r2SCAN+rVV10 gives ZnEt2 adsorbed on bare β-Si3N4(0001) (molecularly adsorbed at 0.67 per nm²) (remark: the surface is metastable, as it has a lower form; at best metastable, as a reacted form is lower in r2SCAN+rVV10) a deformation energy of the surface of 0.12 eV, a deformation energy of the adsorbate of 0.19 eV, an interaction energy of the deformed adsorbate and surface of -1.02 eV and a nonlocal dispersion term of the adsorption energy of -0.23 eV.

r2SCAN+rVV10 gives CF3COOH on an amorphous SiO2 surface with an Si-CH3 density of 4.1 nm⁻² (molecularly adsorbed at 0.69 per nm²) (remark: one small patch, and a learned potential made the glass) a deformation energy of the surface of 0.11 eV, a deformation energy of the adsorbate of 0.03 eV, an interaction energy of the deformed adsorbate and surface of -0.86 eV and a nonlocal dispersion term of the adsorption energy of -0.36 eV.